DFT results

[GGA-PBEsol] Mg2Zn3S4Te (R3m), +1.5% biaxial strain in the (0001) plane: frequency of the lowest Γ-point optical mode (negative values denote imaginary frequencies) = 26.55 cm-1
[HSE] Fe6SnGe (P4/mmm, tetragonal), with the lattice vectors of Fe6AlGe: frequency of the lowest Γ-point optical mode (negative values denote imaginary frequencies) = 116.8 cm-1
[GGA-PBEsol] MgLuNO (P4/mmm, tetragonal) (remark: without LO-TO splitting): maximum zone-center phonon frequency (no LO-TO splitting) = 523 cm-1
[optB88-vdW] V6Mn4CoPd (I4/mmm, tetragonal): net magnetization = 0.27 μB/atom